{"compound": "SrPbZrTiO6", "space_group": "Pmm2, no. 25", "method": "PBE0", "remark": "doubtful: it includes the strain energy of another functional's geometry", "energy relative to the composition-weighted average of Pb2ZrTiO6 and Sr2ZrTiO6 in their P4mm forms [meV atom⁻¹]": 2.969}